Calculated properties

When an O atom (in Cl3MoO; bonded to Mo, and to Cu of the surface) of reacted MoOCl4 (split into Cl3MoO (on Cu) and Cl (on Cu)) on bare Cu(111) slab (coverage 1.14 per nm²) is calculated with r2SCAN on r2SCAN+rVV10 geometries (remark: other products may be lower), the Bader charge on O in the ground state is -0.83 e, the atoms-in-molecules (AIM) charge on O with the core vacancy present and its charge counted is -0.61 e and the adsorbate Bader electron gain in the core-hole state (overstates charge transfer) is 0.89.